Simulation summary

With WC, we obtain for CaY3Al8 in R3m, No. 160 (remark: doubtful: it includes the strain energy of another functional's geometry) a ΔH_f of -0.51 eV atom⁻¹.